Computed values

r2SCAN+rVV10 gives the etch step (*Si)2(*SiF)SiF + H2O(g) + H2O(g) → (*Si)2(*SiF)Si(OH) + HF(g) + H2O(g) (H2O replacing F, with a second H2O as the proton's relay) on dimerized Si(100)-(2×1) with one terminal Si-F bond per dimer atom (1.18 nm² cell) a change in outward dipole moment per cell after the reaction step and removal of any gaseous product, relative to the surface before the step of 0.24 e Å.
r2SCAN+rVV10 predicts that the etch step (*O)SiF3 + MeOH(g) → *OH + SiF3(OCH3)(g) (MeOH breaking the last Si-O back bond; once the site has reacted with 2 HF) on amorphous SiO2 with a surface OH density of 4.1 nm⁻² (at the Si that starts bonded to F at 1.56, F at 1.57, F at 1.57 and O at 1.60 Å, whose 1.60 Å bond breaks, 1.45 nm² cell) (remark: one patch of a glass that a learned potential made; one site of one small amorphous model; the surface is metastable, as it has a lower form) has a change in outward dipole moment per cell after the reaction step and removal of any gaseous product, relative to the surface before the step of 0.17 e Å.